Computed values

## Y-doped rocksalt AlN with 8.33% of the cation sites substituted, 0 GPa, Al44Y4N48 quasirandom supercell, single configuration
HSE06 on r²SCAN+rVV10 geometries results
remark: not checked against measurements
valence band edge relative to the wurtzite VBM, with levels aligned at the anions: 0.76 eV
ΔCBM vs. wurtzite, anion alignment: -0.07 eV

## bare Ru(0001) versus α-cristobalite SiO2(101) with 4.9 Si-H per nm², initial uptake of tricarbonyl(trimethylenemethane)ruthenium with no inhibitor, precursor at 10 Pa
transition-state theory on r²SCAN+rVV10 (no better than guessing on published processes) results
remark: this method missed its lab check on sticking probabilities; first steps on ideal surfaces, not a film's selectivity; this approach missed its lab check on selectivity; uptake on H-terminated cristobalite may be too high; uptake on Ru(0001) may be too high
log10 of the uptake rate on Ru(0001) over that on H-terminated cristobalite (150 °C): 21.7
log10 of the uptake rate on Ru(0001) over that on H-terminated cristobalite (250 °C): 18.1
log10 of the uptake rate on Ru(0001) over that on H-terminated cristobalite (350 °C): 15.7

## oxidative attack of H2O2 on the Si–Ge bond of the SiH(OH)2–GeH3 cluster model of SiGe in water, multistep oxidation in 1 M etchant with 3 extra explicit solvent waters
r²SCAN-D4/SMD//B3LYP-D4 results
remark: this method missed its lab check
free energy of the pre-reaction complex with respect to the isolated reactants at 25 °C: 15.3 kJ/mol
relative Gibbs energy of intermediate 1 (adduct, 25 °C, separated reactants = 0): 61.9 kJ/mol
Gibbs free energy change from the separated reactants to the second intermediate, an adduct, at 25 °C: 43.1 kJ/mol
Gibbs energy of the third transition state relative to the separated reactants (Ge-O forms, Si-Ge breaks, O-O breaks and H transfer, 25 °C): 39.7 kJ/mol
free energy of the product complex with respect to the isolated reactants at 25 °C: -457.5 kJ/mol

## MoO2 adsorbed on Mo(110) already carrying 7.1 C adatoms per square nanometre, periodic surface cell of 1.12 square nanometres
optB88-vdW//rev-vdW-DF2 results
remark: the same calculation in rev-vdW-DF2 missed its lab check on clean surfaces; the surface itself rearranges; the layer rearranges into a higher form than its reference, and a lower one may exist; the layer has a lower arrangement that the search missed; the search may have missed a lower arrangement of the layer; may include a further rebuilding of the surface
energy of adsorption (negative = exothermic): -7.47 eV

## gas-phase reaction Zr(NEtMe)(OMe)3 → ZrH(OMe)3 + MeN=CHMe
ωB97M-V//PBE0-D3(BJ) results
remark: not checked against measurements; the saddle lies below the separated products
H_TS − H_reactants at 298 K, single step: 155.6 kJ/mol
ΔG‡ (298 K, 1 bar), one step: 158 kJ/mol
ΔG‡ (500 K, 1 bar), one step: 159 kJ/mol
ΔG‡ (700 K, 1 bar), one step: 160 kJ/mol

## HCO adsorbed on Si-terminated hexagonal MoSi2(10-11)
optB88-vdW//rev-vdW-DF2 results
remark: the same calculation in rev-vdW-DF2 missed its lab check
formation energy referenced to gas-phase CH4, H2O and H2: 0.86 eV

## GaN (gallium mononitride), interstitial Mo (Mo_{i}), spin-polarized, total moment 2 μB at charge state +2 and 1 μB at charge state +1
r2SCAN meta-GGA results
remark: the carrier changes its orbital on the way; such barriers missed their lab check, and real ones can be far lower
classical barrier to electron trapping by the defect in charge state +2, from configuration-coordinate curves: 0.01 eV
Marcus barrier height for electron trapping at the defect with charge +2: 0.01 eV
Marcus barrier for hole capture in charge state +1: 0.66 eV

## Hf2Si2O5N2 with an amorphous structure, reaction Hf-N + NH3 → Hf-NH2 + H-N of one molecule with one Hf-N bond, at one 2.01 Å bond picked for a low transition state and for a low product, with the attacked Hf bonded to 4 O and 2 N, and the leaving N to 2 Si and 1 Hf at angles of 121° and 138° to the bond, in the product
r²SCAN+rVV10 results
remark: a learned potential made the glass; other bonds change too; the attacked bond doesn't fully break
atoms-in-molecules (AIM) charge on the Hf undergoing attack: 2.62 e
QTAIM charge of the leaving N atom: -1.95 e
Bader charge on the N atom of the molecule: -1.42 e
AIM charge on the hydrogen atom being transferred: 0.45 e

## gas-phase dissociative electron attachment e⁻ + SiF(OMe)2 → SiF(OMe)⁻ + OCH3
B2GP-PLYP-D3(BJ)//ωB97X-D3(BJ) results
remark: not checked against measurements
E_th (thermochemical, 0 K): 2.92 eV

## oxygen vacancy in amorphous indium–gallium–zinc oxide (In:Ga:Zn atomic ratio 4:2:3), E_F = E_C, 23 sampled sites capable of trapping electrons
r2SCAN meta-GGA results
remark: a learned potential made the glass; not checked against measurements
fraction of sites with stable charge state +2: 91 %
fraction of sites with stable charge state 0: 9 %

## amorphous In-Ga-Zn oxide (In:Ga:Zn = 1:1:2), O atom (bonded to 1 In and 3 Zn; 3.88 Å from the defect) at interstitial H (charge +1; as a hydroxyl; nearest metals Zn at 2.6 Å, In at 2.6 Å, In at 2.8 Å, Zn at 2.8 Å and Ga at 3.0 Å)
r2SCAN meta-GGA results
remark: not checked against measurements; a learned potential made the glass; without the cell's charged background, about 0.2 eV higher per unit of positive charge; with the core hole its sign may differ
initial-state O 1s core-level binding energy shift relative to the O average in the defect-free film: 0.61 eV
initial-state contribution to the O 1s binding energy shift, referenced to the same atom with no defect present: 0.16 eV

## the aqueous equilibrium [VO(OH)3] + C6H6O2 ⇌ [VO(C6H5O2)(OH)2] + H2O, ligand, in any protonation state: catecholate
r²SCAN-D4/SMD//B3LYP-D4 with no outer waters results
remark: not checked against measurements, and ωB97M-V/SMD's mean absolute error on binding constants is 8.1 log units
log K at 25 °C: -1.1

## amorphous In-Ga-Zn oxide (In:Ga:Zn = 5:1:6), O atom (bonded to 2 In and 2 Zn; 3.14 Å from the defect) at an O vacancy (charge 0; the missing O was bonded to 1 In and 3 Zn; nearest metals In at 1.5 Å, Zn at 1.8 Å, Zn at 1.9 Å, Zn at 2.6 Å and Zn at 3.0 Å)
LAK on r²SCAN geometries results
remark: such values missed their lab check; a learned potential made the glass
nuclear quadrupole coupling constant C_Q of ¹⁷O: 2.30 MHz

## O loss from CH3C(O)2CHC(CH3)O* to give acac* + O* on Rh(111), acac: acetylacetonate
rev-vdW-DF2 results
remark: this method missed its lab check
transition-state energy relative to the adsorbed reactant: 0.11 eV

## low-density amorphous InGaZnO4 (4.75 g/cm³), O atom (bonded to 3 In and 1 Zn; 2.71 Å from the defect) at an O vacancy (charge 0; the missing O was bonded to 3 In; nearest metals In at 1.8 Å, In at 1.9 Å, In at 2.3 Å, Ga at 3.2 Å and Zn at 3.6 Å)
HSE06 on r²SCAN geometries results
remark: such values missed their lab check; a learned potential made the glass; the sign means little, as η is near 1
nuclear quadrupole coupling constant C_Q of ¹⁷O: 2.10 MHz

## fluorite calcium difluoride, vanadium atom occupying a Ca lattice site
r2SCAN meta-GGA results
vanadium Bader net charge at a total defect charge of +3: 2.63 e
vanadium Bader net charge at a total defect charge of +2: 2.44 e
vanadium Bader net charge at a total defect charge of +1: 2.14 e
vanadium Bader net charge at a total defect charge of 0: 1.64 e
vanadium Bader net charge at a total defect charge of -1: 0.99 e
vanadium Bader net charge at a total defect charge of -3: -0.13 e

## gas-phase dissociative electron attachment e⁻ + HfCpH3 → HfCpH2 + H⁻
ωB97M-V//ωB97X-D3(BJ) results
remark: not checked against measurements
E_th (thermochemical, 0 K): 2.62 eV

## Ge(100)-(2×1):H with one H per dimer atom, reaction SiH4 → SiH3* + H*, cell footprint 1.28 nm², gas pressure set to 10 Pa
transition-state theory on rev-vdW-DF2//r²SCAN+rVV10 results
remark: this method missed its lab check on sticking probabilities; the product can fall back, so it assumes a further step that takes 1 s; with estimated vibrations
log10 of the net rate per site in s⁻¹ at 150 °C, for this reaction in the absence of competing ones: -15.3
log10 of the net rate per site in s⁻¹ at 250 °C, for this reaction in the absence of competing ones: -11.8
log10 of the net rate per site in s⁻¹ at 350 °C, for this reaction in the absence of competing ones: -10.2
log10 of the net rate per site in s⁻¹ at 450 °C, for this reaction in the absence of competing ones: -10.2

## CCN(a) → CN(a) + C(a) on IrSi(011) (Si termination, b < a < c)
rev-vdW-DF2 results
C–C distance at the transition state (breaking bond): 2.06 angstrom
ν_imag of the transition state (magnitude, slab frozen): 307 cm-1
net adsorbate charge at the transition state from Bader analysis: -1.74 e
ZPE(TS) − ZPE(reactant state): -0.05 eV

## gaseous Mo(NCMe), name: (acetonitrile)molybdenum
ωB97M-V//ωB97X-D3(BJ) results
spin multiplicity of the ground state: 5

## reaction RuCp2* → Ru(cyclo[CCHCHCHCH])(Cp)* + H* on Ru(0001) precovered with 3.8 NH per nm², periodic surface cell of 1.59 square nanometres
RPBE//rev-vdW-DF2 results
remark: it binds differently on the clean surface
coverage-induced shift of the transition-state energy from its clean-surface value, both relative to the gas phase: 0.45 eV

## a-Al2O3 (7.2 F/nm²), N atom (bonded to H and 2 C, and to Al of the surface) of intact adsorbed HNMe2, areal coverage of 0.90 per square nanometer
r²SCAN ΔSCF on r²SCAN+rVV10 geometries results
remark: not checked against measurements; one small patch, and a learned potential made the glass; the surface is metastable, as it has a lower form
core-level N 1s binding-energy shift (relative to N bonded to H and 2 C in gaseous HNMe2): 2.37 eV
initial-state part of the N 1s shift (relative to N bonded to H and 2 C in gaseous HNMe2): 3.44 eV
final-state (screening) part of the N 1s shift (relative to N bonded to H and 2 C in gaseous HNMe2): -1.07 eV

## the reaction Mo(HF)NF* → MoNF* + HF* on Mo/N-terminated β-Mo2N(001)
harmonic transition-state theory on r²SCAN+rVV10//rev-vdW-DF2 results
remark: the same calculation in rev-vdW-DF2 missed its lab check on barriers; no saddle, as the path falls straight to the products
base-10 logarithm of the forward reaction rate constant in s⁻¹ at 200 °C: 11.2
base-10 logarithm of the forward reaction rate constant in s⁻¹ at 300 °C: 11.5
base-10 logarithm of the forward reaction rate constant in s⁻¹ at 400 °C: 11.7

## V_O in amorphous In-Ga-O (In:Ga = 1:1 at. ratio), 180-atom supercell, sample 7
HSE06 (relaxed in HSE06) results
remark: a learned potential made the glass; not checked against measurements; corrected for the glass's own relaxation
long-range E_m from the lowest-energy site in the +2 charge state: 1.33 eV